| Crystal | Symmetry | Case | Functional | Remark | Result | measured |
|---|---|---|---|---|---|---|
| CdHgSeTe | P3m1 | Cl substitutional on Se ($\mathrm{Cl_{Se}}$) (site 1 of 3), sublattice concentration 1/9 | MS-B86bl | doubtful: the moment doesn't fit the electron count, so bands are partly filled on this k-mesh | net spin magnetization integrated over the cell 0.555 μ_B; maximum local spin moment 0.038 μ_B | - |
| LaIrZn | Pnma | neutral Zn vacancy ($\mathrm{V_{Zn}}$), periodic cell with 24 atoms | HSE | - | mean density of states in a window of roughly ±0.4 eV centred on E$_{F}$ 0.392 states/eV per atom | - |
| Ga$_{3}$Al$_{2}$NP$_{4}$(010) | Cm | film thickness 5.6 Å | rMS-RPBEl | doubtful: it includes the strain energy of another functional's geometry | E$_{surf}$ 0.78 J/m² | - |
| VSe$_{2}$H | - | neutral vanadium vacancy ($\mathrm{Vac_{V}}$) in a sheet, 48-atom simulation cell, with respect to the elemental phases | GGA-PBEsol | doubtful | energy of formation 6.45 eV | - |
| Ru$_{2}$Ni$_{7}$PtPd$_{2}$ | I4mm | - | GGA-PBEsol | - | mean density of states in a window of roughly ±0.4 eV centred on E$_{F}$ 1.587 states/eV per atom; spin polarization near the Fermi level -23.05 %; Hill-averaged shear modulus G$_{H}$ 105.7 GPa; Young's modulus E in the Hill approximation 276.9 GPa; highest Γ-point phonon frequency of the simulation cell 274.1 cm⁻¹; maximum local spin moment 0.511 μ_B | - |
| GeSi$_{8}$C | R3m | P substitutional on Si ($\mathrm{P_{Si}}$) (site 1 of 8), sublattice concentration 1/32 | TPSS | - | mean density of states in a window of roughly ±0.4 eV centred on E$_{F}$ 0.080 states/eV per atom | - |
| Ta$_{2}$Nb$_{4}$C$_{3}$ | Cm | W substitutional on Nb ($\mathrm{W_{Nb}}$) (site 4 of 4), sublattice concentration 1/12 | r²SCAN | - | substitution energy 0.70 eV | - |
| CoPtSe$_{4}$ | - | nanosheet | HSEsol | doubtful | work function Φ 6.05 eV | - |
| Ge3SiC | Cm | - | r²SCAN | - | lattice constant a 12.03 Å; unit-cell edge length b 3.670 Å; cell parameter along the c axis 9.007 Å | - |
| CaZnPtGe2 | I-4m2 | Cd substituting for Ca, 1 in 5 | r²SCAN+SOC | - | mean density of states in a window of roughly ±0.4 eV centred on E$_{F}$ 0.314 states/eV per atom | - |
| Hf2S | P63/mmc | Y substituting for Hf, 1 in 16 | DFT-LDA | doubtful: it includes the strain energy of another functional's geometry | substitution energy 0.16 eV | - |
| Zr$_{3}$RhN | - | (110)-oriented slab, with a thickness of about 9 Å, orientation given in the ordered crystal's own axes | OFR2 | - | mean density of states in a window of roughly ±0.2 eV centred on E$_{F}$ 0.835 states/eV per atom | - |
| As$_{8}$Se$_{3}$ | R$\bar{3}$m | - | r²SCAN | - | mean density of states in a window of roughly ±0.4 eV centred on E$_{F}$ 0.102 states/eV per atom | - |
| Hg$_{3}$PI$_{3}$ | Pm | Tl substitutional on Hg ($\mathrm{Tl_{Hg}}$) (2-fold site), sublattice concentration 1/12 | r²SCAN | - | lattice constant a 7.554 Å; unit-cell edge length b 4.551 Å; cell parameter along the c axis 7.483 Å; average distance from the dopant atom to the nearest neighboring atom 2.839 Å; relative change in volume per atom 0.370 % | - |
| InNbO4 | P2/c | Ni substituting for In, 1 in 4 | vdW-DF2 | doubtful: it includes the strain energy of another functional's geometry | substitution energy 2.98 eV | - |
| SrScAgTe$_{3}$(100) | P2$_{1}$/m | film thickness 16.2 Å | HISS+SOC | - | computed VBM–CBM gap 1.38 eV | - |
| Ir$_{3}$Ni(100) | I4/mmm | film thickness 9.4 Å | r²SCAN | - | mean density of states in a window of roughly ±0.2 eV centred on E$_{F}$ 1.342 states/eV per atom | - |
| MgZnO$_{2}$ | I$\bar{4}$2d | neutral O vacancy ($\mathrm{V_{O}}$), biaxial ε$_{∥}$ = +0.75% on (001), 32 atoms/cell | GW (G₀W₀@r²SCAN) | - | computed widest band gap in the vicinity of the Fermi level 3.252 eV; computed energy gap between occupied and unoccupied states 3.252 eV | Mg0.5Zn0.5O (alloy): band gap = 4.5 eV (film) |
| TaWSSe$_{3}$ | Cm | Sb substitutional on Se ($\mathrm{Sb_{Se}}$) (site 1 of 6), sublattice concentration 1/12 | r²SCAN | doubtful: it includes the strain energy of another functional's geometry | substitution energy 2.12 eV | - |
| Ag$_{2}$Ga$_{2}$SSe$_{3}$(100) | C2 | film thickness 5.4 Å | GGA-PBEsol | - | IP 5.95 eV | - |
| KPtF6 | R-3m | (11-20) surface, 3.8 Å film | HSE | - | computed VBM–CBM gap 0.00 eV | - |
| Y$_{3}$CuZn$_{2}$(101) | P4/mmm | film thickness 6.6 Å | r²SCAN+D3(BJ)-ATM | - | E$_{surf}$ 1.48 J/m² | - |
| wurtzite GaP | P6$_{3}$mc | Nb substitutional on Ga ($\mathrm{Nb_{Ga}}$), sublattice concentration 1/18 | r²SCAN | - | net spin magnetization integrated over the cell 1.998 μ_B; maximum local spin moment 1.242 μ_B | - |
| Sc$_{5}$AgS$_{8}$ | F$\bar{4}$3m | - | PET-OMat-S (machine-learned potential) | - | V/N 22.3 Å³ per atom | - |